With r2SCAN meta-GGA, we obtain for Y<sub>4</sub>Ni<sub>3</sub>Ir (Pmm2) a states at the Fermi level per eV per atom of its element (Y 4d) of 0.68, a states at the Fermi level per eV per atom of its element (Ni 3d) of 0.42 and a states at the Fermi level per eV per atom of its element (Ir 5d) of 0.33.
With r2SCAN meta-GGA, we obtain for Zr<sub>2</sub>Co<sub>3</sub>Sn (P6<sub>3</sub>/mmc) a magnetic moment of 0.00 μB per atom.